Computed values

Q: What does r²SCAN give for Zn4O3Se (I-42m)?
A: The calculated band gap is 1.02 eV.

Q: What does TPSS give for rhombohedral CdBe4SSe4 (R3m)?
A: The volume is 18.9 Å³/atom.